First-principles data

r2SCAN gives CoFe2B2 (space group P4/mbm) a bulk modulus B0 of 243 GPa.

r2SCAN gives Al3Pd12Ta (space group P4/mmm) a bulk modulus B0 of 188 GPa.

r²SCAN+rVV10 predicts that Sr5Au2Bi5 (space group C2/m) has a bulk modulus B0 of 40 GPa.

r²SCAN+rVV10 gives La6GeAs2Te3 (space group C2/m) a bulk modulus B0 of 64 GPa.

r2SCAN predicts that ScHfPt4Al2 (space group P-6m2) has a bulk modulus B0 of 180 GPa.

r2SCAN predicts that ScNbMn4 (space group R3m) has a bulk modulus B0 of 68 GPa.

r²SCAN+U gives NiMg2F6 (space group P42/mnm) a bulk modulus B0 of 111 GPa.

r2SCAN predicts that Fe2U3C5 (space group I4/mmm) has a bulk modulus B0 of 175 GPa.